{"compound": "hydroxylated monoclinic ZrO2(001), with 7.5 bridging OH per nm²", "system": "reaction O-H* + AlCl3 → O-AlCl2* + HCl (first ligand exchange), 1.07 nm² cell", "method": "RPBE//r²SCAN+rVV10", "remark": "not checked against measurements", "reactant adsorption energy (negative if bound) [eV]": -0.81, "energy of the separated products relative to the separated reactants [eV]": -0.96, "reaction energy for the lowest-energy site found, between separated reactants and separated products [eV]": -1.28, "energy of the adsorbed products relative to the separated reactants, before desorption [eV]": -0.89, "desorption energy of the gaseous product [eV]": -0.07}
{"compound": "HfF4(-111)", "system": "ligand transfer F* + Si(CH3)4 → CH3* + SiF(CH3)3, which hands CH3 to a top Hf atom (originally bonded to 6 F), 1.78 nm² cell", "method": "rev-vdW-DF2//r²SCAN+rVV10", "remark": "not checked against measurements", "reactant adsorption energy before reaction (negative means binding) [eV]": -0.29, "ΔE (separated reactants → separated products) [eV]": 0.73, "ΔE from separated reactants to adsorbed products, prior to desorption [eV]": 0.34, "product desorption energy [eV]": 0.40}
{"compound": "LaF3(0001) surface", "system": "ligand transfer F* + NbCl5 → Cl* + NbFCl4, which hands Cl to a top La atom (originally bonded to 9 F), periodic surface cell, 1.33 nm² in area", "method": "rev-vdW-DF2//r²SCAN+rVV10", "remark": "not checked against measurements", "reactant adsorption energy before reaction (negative means binding) [eV]": -1.42, "ΔE (separated reactants → separated products) [eV]": -0.32, "ΔE from separated reactants to adsorbed products, prior to desorption [eV]": -0.63, "product desorption energy [eV]": 0.30}
{"compound": "bare Ge(100) showing the p(2×2) buckled-dimer structure", "system": "reaction BCl3 → BCl2* + Cl* (dissociative adsorption), slab model with a 1.28 nm² lateral cell", "method": "RPBE//r²SCAN+rVV10", "remark": "not checked against measurements", "reactant adsorption energy (negative if bound) [eV]": -0.03, "reaction energy ΔE, separated reactants → product [eV]": -0.45, "reaction energy ΔE, separated reactants → product, at the most favorable site found [eV]": -0.60}
{"compound": "otherwise clean In0.25Ga0.75N(10-10)", "system": "reaction NH3(g) + CH3* → NH2* + CH4(g) (exchange with a surface group; the molecule's H atom bonds to the surface group's C atom, and the rest of the molecule stays on the surface) at a surface Ga atom, a neighbouring N bears H, 1.39 nm² cell", "method": "rev-vdW-DF2//r²SCAN+rVV10", "remark": "not checked against measurements; one random arrangement of the alloy", "reactant adsorption energy (negative if bound) [eV]": -1.43, "energy of the separated products relative to the separated reactants [eV]": -0.37, "energy of the adsorbed products relative to the separated reactants, before desorption [eV]": -0.55, "desorption energy of the gaseous product [eV]": 0.18}
{"compound": "Cl-covered Ge(001)-2×1", "system": "reaction GeCl2(g) + Cl* → GeCl3* (insertion in a surface bond) at a surface Sn atom next to Ge, 2.56 nm² cell", "method": "RPBE//r²SCAN+rVV10", "remark": "not checked against measurements", "reactant adsorption energy (negative if bound) [eV]": 0.54, "reaction energy ΔE, separated reactants → product [eV]": 0.35}
{"compound": "MgCl2(10-14) surface", "system": "ligand transfer Cl* + Zn(CH3)2 → CH3* + ZnCl(CH3), which hands CH3 to a top Mg atom (originally bonded to 5 Cl), periodic surface cell, 1.56 nm² in area", "method": "rev-vdW-DF2//r²SCAN+rVV10", "remark": "not checked against measurements", "reactant adsorption energy before reaction (negative means binding) [eV]": -0.36, "ΔE (separated reactants → separated products) [eV]": 1.06}
{"compound": "β-phase Si3N4(0001) at coverages of 6.0 NH2 nm⁻² and 6.0 NH nm⁻²", "system": "reaction N-H* + BEt3 → N-BEt2* + C2H6 (first ligand exchange), simulation box cross-sectional area: 1.50 nm2", "method": "rev-vdW-DF2//r²SCAN+rVV10", "remark": "not checked against measurements", "E_ads before reaction (negative = bound) [eV]": -0.89, "reaction energy with reactants and products at infinite separation [eV]": -1.47, "reaction energy ΔE_r before product desorption, referenced to the separated reactants [eV]": -1.66, "desorption energy of the gas-phase product [eV]": 0.20}
{"compound": "GaSb(110) clean surface", "system": "reaction AsH3(g) → AsH2* + H* (dissociative adsorption; AsH2 goes to the Ga atom and H to the Sb atom) at two bonded surface atoms (bare Ga and bare Sb), slab model with a 1.58 nm² lateral cell", "method": "ωB97M-V//r²SCAN+rVV10", "remark": "not checked against measurements", "reactant adsorption energy (negative if bound) [eV]": -0.66, "reaction energy ΔE, separated reactants → product [eV]": -0.26}
{"compound": "F-covered monoclinic HfO2(-111), 18.3 F atoms/nm²", "system": "ligand transfer F* + TiCl4 → Cl* + TiFCl3, which hands Cl to a top Hf atom (originally bonded to 5 F and 3 O; already with 2 Cl in place of as many F; already 2.8 Å from its original site), periodic surface cell, 1.31 nm² in area", "method": "rev-vdW-DF2//r²SCAN+rVV10", "remark": "not checked against measurements; a ligand has nearly transferred in the adsorbed state; the starting surface has a lower form; the surface is metastable, as it has a lower form", "reactant adsorption energy before reaction (negative means binding) [eV]": -0.71}
{"compound": "α-cristobalite SiO2(101) with 4.9 NH2 per nm²", "system": "etch step (*O)3Si(NH2) + HF(g) → (*O)2SiF(NH2) + *OH (HF breaking the Si-O back bond), 1.63 nm² cell", "method": "HSE06-D3(BJ)//r²SCAN+rVV10 with a ωB97M-V cluster correction", "remark": "not checked against measurements; the surface is metastable, as it has a lower form", "E_ads of the reactant (negative if bound) [eV]": -0.66, "ΔE (separated reactants → product) [eV]": 0.25}
{"compound": "OH-terminated α-Al2O3(0001) with a bridging-OH coverage of 15.3 per nm²", "system": "reaction O-AlMe(OiPr)* + O3 → O-Al(OiPr)(OOOMe)* (oxidant's insertion; following O-H* + AlMe2(OiPr) → O-AlMe(OiPr)* + CH4; the grafted Al is bonded to one O and one OH of the surface), slab model with a 1.37 nm² lateral cell", "method": "r²SCAN+rVV10", "remark": "not checked against measurements", "reactant adsorption energy (negative if bound) [eV]": -0.47}
{"compound": "GaN(10-10) clean surface", "system": "reaction Al(CH3)3(g) → Al(CH3)2* + CH3* (dissociative adsorption; Al(CH3)2 goes to the N atom and CH3 to the Ga atom) at two top atoms that face each other across a trough (bare Ga and bare N), slab model with a 1.32 nm² lateral cell", "method": "HSE06-D3(BJ)//r²SCAN+rVV10", "remark": "not checked against measurements", "reactant adsorption energy (negative if bound) [eV]": -2.29, "reaction energy ΔE, separated reactants → product [eV]": -2.60}
{"compound": "non-crystalline GaF3", "system": "ligand transfer F* + SiCl4 → Cl* + SiFCl3, which hands Cl to a top Ga atom (originally bonded to 5 F), periodic surface cell, 1.39 nm² in area", "method": "HSE06-D3(BJ)//r²SCAN+rVV10", "remark": "not checked against measurements; one site of one small amorphous model", "reactant adsorption energy before reaction (negative means binding) [eV]": -0.58, "ΔE (separated reactants → separated products) [eV]": -0.89, "ΔE from separated reactants to adsorbed products, prior to desorption [eV]": -1.36, "product desorption energy [eV]": 0.47}
{"compound": "Si0.5Ge0.5(100)-(2×1), with one H on each dimer atom", "system": "reaction Si-H* + AlCl3 → Si-AlCl2* + HCl (ligand exchange on a hydrogen-ended surface), 1.22 nm² cell", "method": "r²SCAN+rVV10", "remark": "not checked against measurements; one random arrangement of the alloy", "reactant adsorption energy (negative if bound) [eV]": -0.77, "energy of the separated products relative to the separated reactants [eV]": 0.97, "energy of the adsorbed products relative to the separated reactants, before desorption [eV]": 0.40, "desorption energy of the gaseous product [eV]": 0.57}
{"compound": "otherwise H-passivated 3C-SiC(001)-2×1", "system": "reaction H(g) + CH3* → CH2* + H2(g) (abstraction by a radical) at a surface Si atom, with an H-terminated Si neighbour, 1.52 nm² supercell", "method": "HSE06-D3(BJ)//r²SCAN+rVV10", "remark": "not checked against measurements; the surface has already gained unpaired spins", "reactant adsorption energy (negative if bound) [eV]": -0.59}
{"compound": "(2×1)-reconstructed Si(100) carrying one Cl on every dimer atom", "system": "etch step (*Si)2(*SiCl)SiCl + Cl(g) → (*Si)(*SiCl)SiCl2 + *Si (Cl• breaking the Si-Si back bond; doped with P; P in place of a subsurface Si, two bonds from the site), periodic surface cell, 1.18 nm² in area", "method": "RPBE//r²SCAN+rVV10", "remark": "not checked against measurements; the radical is already chemically bound; without the halogen atom's spin-orbit coupling", "reactant adsorption energy before reaction (negative means binding) [eV]": -1.93}
{"compound": "clean GaAs(001)-c(4×4)α", "system": "reaction H2S(g) → SH* + H* (dissociative adsorption; SH goes to the Ga atom and H to the As atom) at the two atoms of one dimer (bare Ga and bare As), the dimer is the middle one of its block, 1.28 nm² cell", "method": "HSE06-D3(BJ)//r²SCAN+rVV10", "remark": "not checked against measurements", "reactant adsorption energy (negative if bound) [eV]": -0.73, "reaction energy ΔE, separated reactants → product [eV]": -0.84}
{"compound": "In2O3 (bixbyite), (111) surface, no adsorbates", "system": "ligand transfer O* + POCl3 → O-POCl2* + Cl*, which hands Cl to a top In atom (originally bonded to 5 O), periodic surface cell, 1.78 nm² in area", "method": "ωB97M-V//r²SCAN+rVV10", "remark": "not checked against measurements", "reactant adsorption energy before reaction (negative means binding) [eV]": -1.14}
{"compound": "hydroxylated anatase TiO2(001), with 4.7 terminal OH per nm²", "system": "reaction O-H* + Ti(C5Me5)(OMe)3 → O-Ti(OMe)3* + C5Me5H (first ligand exchange), 1.28 nm² cell", "method": "rev-vdW-DF2//r²SCAN+rVV10", "remark": "not checked against measurements", "reactant adsorption energy (negative if bound) [eV]": -1.21, "energy of the separated products relative to the separated reactants [eV]": -0.57, "reaction energy for the lowest-energy site found, between separated reactants and separated products [eV]": -1.12, "energy of the adsorbed products relative to the separated reactants, before desorption [eV]": -0.38, "desorption energy of the gaseous product [eV]": -0.19}
{"compound": "otherwise H-terminated InN(0001)", "system": "reaction NH3(g) + Cl* → NH2* + HCl(g) (exchange with a surface group; the molecule's H atom bonds to the surface group's Cl atom, and the rest of the molecule stays on the surface) at a surface In atom, fractional H surface coverage 0.75, In-H at a neighbouring site, slab supercell with 1.30 nm² surface area per side", "method": "RPBE//r²SCAN+rVV10", "remark": "not checked against measurements", "reactant adsorption energy (negative if bound) [eV]": -1.14, "energy of the separated products relative to the separated reactants [eV]": 0.88}
{"compound": "amorphous AlF3", "system": "ligand transfer F* + Hacac → acac* + HF, which hands acac to a top Al atom (originally bonded to 5 F), 1.39 nm² cell", "method": "rev-vdW-DF2//r²SCAN+rVV10", "remark": "not checked against measurements; one site of one small amorphous model", "reactant adsorption energy before reaction (negative means binding) [eV]": -1.93, "ΔE from separated reactants to adsorbed products, prior to desorption [eV]": -0.98, "overall reaction energy for the lowest-energy surface structure found, separated reactants to separated products [eV]": -0.38}
{"compound": "fivefold site of ScF3(100)", "system": "ligand transfer F* + TiCl4 → Cl* + TiFCl3, which hands Cl to a top Sc atom (originally bonded to 5 F; already with 1 Cl in place of as many F), periodic surface cell, 1.62 nm² in area", "method": "rev-vdW-DF2//r²SCAN+rVV10", "remark": "not checked against measurements", "reactant adsorption energy before reaction (negative means binding) [eV]": -0.92}
{"compound": "H-passivated diamond(001) (2×1)", "system": "reaction Cl(g) + H* → HCl(g) (abstraction by a radical) at a surface C atom, slab model with a 1.01 nm² lateral cell", "method": "HSE06-D3(BJ)//r²SCAN+rVV10", "remark": "not checked against measurements", "reactant adsorption energy (negative if bound) [eV]": -0.58, "energy of the separated products relative to the separated reactants [eV]": 0.08}